| Compound | Case | Theory | Remark | Bond length O-Si [Å] | Bond length O-Al (to the adsorbate) [Å] |
|---|---|---|---|---|---|
| amorphous SiO₂ with 4.1 OH groups/nm² | surface O atom (bonded to Si, and to Al of the adsorbate; 2.2 Å below the adsorbate-free surface's top heavy atom) beside reacted AlHMe2 (split into C2H6Al (on O) and H (on Si)), 0.69 nm⁻² coverage | r2SCAN+rVV10 | one small patch, and a learned potential made the glass; the surface is metastable, as it has a lower form; other products may be lower | 1.60 | 1.77 |